DFT results

Zn₈Hf [I4/mmm], Cᵢ⁰ center, calculated in a cell of 27 atoms / HSE06 / DOS near EF (about ±0.4 eV): 0.271 states/eV per atom
L10 FeNi, Ge_Ni center, 25% Ge doping / optB86b-vdW / DOS near EF (about ±0.4 eV): 0.895 states/eV per atom / degree of spin polarisation around EF: -44.13 % / net spin magnetic moment per cell: 11.28 μ_B / largest local spin magnetic moment μ_spin: 2.442 μ_B
Fe6Al2B [P-62m], neutral Al-on-Fe antisite (14-fold site), 27-atom cell / r2SCAN+rVV10 / DOS near EF (about ±0.4 eV): 0.485 states/eV per atom / degree of spin polarisation around EF: -56.87 % / net spin magnetic moment per cell: 40.02 μ_B / largest local spin magnetic moment μ_spin: 2.642 μ_B
SnAg₂La [P6₃/mmc], Pb_Sn center, 1 out of 8 / HSE06 / DOS near EF (about ±0.4 eV): 0.528 states/eV per atom
InZnCo₂Ir₂Ti₂ [P4̄m2] / r2SCAN / DOS near EF (about ±0.4 eV): 0.403 states/eV per atom / degree of spin polarisation around EF: 31.62 % / largest local spin magnetic moment μ_spin: 1.249 μ_B
TiAl₃ (titanium trialuminide) [I4/mmm] / rSCAN / DOS near EF (about ±0.4 eV): 0.360 states/eV per atom
ZrPt12In3 [P4/mmm] / LDA / DOS near EF (about ±0.4 eV): 0.590 states/eV per atom
Al₂Ag₂La [P4/nmm] / PBEsol / DOS near EF (about ±0.4 eV): 0.625 states/eV per atom
Sn₃MoS₄Te₄ [Cm], Bi_Te center (4-fold site), 1 out of 8 / r2SCAN (remark: doubtful: the cells may differ in a second way, such as a distortion that only some of them made, so their differences needn't come from the stated change) / DOS near EF (about ±0.4 eV): 0.417 states/eV per atom
Ni3Cu3S8 [R-3m], Li substituting for Cu (6-fold site), 1 in 6 / optPBE-vdW / DOS near EF (about ±0.4 eV): 0.637 states/eV per atom
Al₂PtHf₂ [P4/mbm], Vac_Al⁰ center, calculated in a cell of 40 atoms / PBEsol / DOS near EF (about ±0.4 eV): 0.491 states/eV per atom
L12 Cu₃Pd / r2SCAN+D3(BJ)-ATM / DOS near EF (about ±0.4 eV): 0.350 states/eV per atom
CuGa₃Os₄La₂C₂ [I4mm] / HSEsol+SOC / DOS near EF (about ±0.4 eV): 0.229 states/eV per atom
PtAg3 [Pm-3m], Mo substituting for Pt, 11.1% Mo / r2SCAN+D3(BJ) / DOS near EF (about ±0.4 eV): 0.304 states/eV per atom / degree of spin polarisation around EF: -1.34 % / net spin magnetic moment per cell: 4.493 μ_B / largest local spin magnetic moment μ_spin: 3.300 μ_B
Cu₂NiLa [R3m], Vac_Cu⁰ center (6-fold site), calculated in a cell of 32 atoms / PBEsol / DOS near EF (about ±0.4 eV): 0.608 states/eV per atom
AlTi₃B₄ [Pmmm], B_Al⁰ center, calculated in a cell of 32 atoms / r2SCAN+rVV10 / DOS near EF (about ±0.4 eV): 0.387 states/eV per atom
AuFe₂Hf₅ [I4/mcm], Nb_Hf center (14-fold site), 1 out of 20 / HSE06 / DOS near EF (about ±0.4 eV): 0.598 states/eV per atom
HfZr5P6 [C2/m], W substituting for Zr (site 3 of 3), 1 in 15 / r2SCAN+SOC / DOS near EF (about ±0.4 eV): 0.498 states/eV per atom
Ba5Pt2In [Fmmm], Zn substituting for In, 1 in 4 / optB88-vdW / DOS near EF (about ±0.4 eV): 0.754 states/eV per atom
Zn₂TiMg [P4/mmm] / HSE06 / DOS near EF (about ±0.4 eV): 0.403 states/eV per atom
CaIrAl4Si2 [P4/mmm], Mg substituting for Ca, 1 in 4 / r2SCAN / DOS near EF (about ±0.4 eV): 0.199 states/eV per atom
Al₅RuTaTi [P4/mmm], Ta_Al⁰ center (next to 8 Al and 4 Ta), calculated in a cell of 32 atoms / PBEsol / DOS near EF (about ±0.4 eV): 0.645 states/eV per atom
Ni₂Sc [Fd3̄m] / vdW-DF2 (remark: doubtful: the average over energy may be far from the value at the Fermi level itself, and can even change the other way) / DOS near EF (about ±0.4 eV): 0.802 states/eV per atom
AlB2-type chromium diboride, Al_Cr center, 25% Al doping / PBEsol+SOC / DOS near EF (about ±0.4 eV): 0.497 states/eV per atom / net spin magnetic moment per cell: 3.563 μ_B / largest local spin magnetic moment μ_spin: 1.225 μ_B / largest magnitude of the atomic orbital moment μL: 0.018 μ_B
SnGe₂ [C2/m] / r2SCAN / DOS near EF (about ±0.4 eV): 0.056 states/eV per atom
Al₃Cu₂RhSc₃ [P6̄2m] / vdW-DF3-opt1 / DOS near EF (about ±0.4 eV): 0.730 states/eV per atom
NiCo₈Fe₂Mn [Cmm2], Vac_Co⁰ center (next to 11 Co and 1 Ni), calculated in a cell of 36 atoms / PBEsol (remark: doubtful) / DOS near EF (about ±0.4 eV): 1.319 states/eV per atom / degree of spin polarisation around EF: -25.63 % / net spin magnetic moment per cell: 51.42 μ_B / largest local spin magnetic moment μ_spin: 2.544 μ_B
L12 trinickel aluminide, Nb_Al center, 1 out of 8 / r2SCAN / DOS near EF (about ±0.4 eV): 0.590 states/eV per atom / degree of spin polarisation around EF: -45.00 % / largest local spin magnetic moment μ_spin: 0.313 μ_B
Zn₂AuCaGe [I4mm], Ge_Au⁰ center, calculated in a cell of 25 atoms / MGGAC / DOS near EF (about ±0.4 eV): 0.276 states/eV per atom
VTi₂Ge₆ [C222], Va_Ti⁰ center, calculated in a cell of 36 atoms / vdW-DF3-opt2 / DOS near EF (about ±0.4 eV): 0.474 states/eV per atom
Zn₄Th [I4/mmm], Al_Zn center (4-fold site), 1 out of 20 / r2SCAN+SOC / DOS near EF (about ±0.4 eV): 0.459 states/eV per atom
PdTa [P4/nmm], Mo_Ta center, 1 out of 16 / r2SCAN+SOC / DOS near EF (about ±0.4 eV): 0.613 states/eV per atom